DFT results

compound & symmetry & method & result \\
\hline
Y$_3$ScO$_6$ & Ia-3 & r²SCAN & stiffness coefficient c$_{11}$ 233 GPa; stiffness coefficient c$_{12}$ 113 GPa; stiffness coefficient c$_{44}$ 76.3 GPa \\
Rh$_2$IrSe$_6$ & C2/m & r²SCAN & stiffness coefficient c$_{44}$ 58.2 GPa; stiffness coefficient c$_{55}$ 70.1 GPa; stiffness coefficient c$_{66}$ 52.4 GPa; stiffness coefficient c$_{15}$ 15.4 GPa; stiffness coefficient c$_{25}$ -3.4 GPa; stiffness coefficient c$_{35}$ 17.1 GPa \\